Computed values

formula; symmetry; experiment; theory; formation energy [eV/atom]
orthorhombic Nb₂O₅; Pmmn, #59; Nb2O5 (phase not stated): formation enthalpy -1900 kJ/mol (298 K); r²SCAN+rVV10; -2.9